DFT results

compound, space group, system, experiment, method, remark, result
Sr₄As₂O, "I4/mmm, tetragonal", F_O, -, r²SCAN+rVV10 with HSE06 band edges, -, donor ionization energy (0/+) 0.01 eV
rutile SnO₂, -, Ta_Sn, -, r²SCAN with HSE06 band edges, further charges may be stable, donor ionization energy (0/+) 0.02 eV
Bi₃SbO₇, "P-1, triclinic", "Si_Sb, crystallographic site 1b, atomic coordinates (0, 0, 0.5)", -, HSE06, -, transition level ε(−/+) measured down from the CBM 2.80 eV
B4 ZnO, -, Al_Zn, "ZnO (P63mc): defect level below the conduction band 51.55 meV (for Al, donor, photoluminescence)", r²SCAN with HSE06 band edges, further charges may be stable, donor ionization energy (0/+) 0.03 eV
bixbyite In₂O₃, "Ia-3, cubic", "Ge_In, Wyckoff site 8a, x = 0, y = 0, z = 0", -, r²SCAN with HSE06 band edges, further charges may be stable, donor ionization energy (0/+) 0.03 eV
β-Ga₂O₃, "C2/m, monoclinic", Hᵢ, -, r²SCAN with HSE06 band edges, -, donor ionization energy (0/+) 0.03 eV
Ba₂NH, "R-3m, rhombohedral", La_Ba, -, r²SCAN with HSE06 band edges, further charges may be stable, donor ionization energy (0/+) 0.00 eV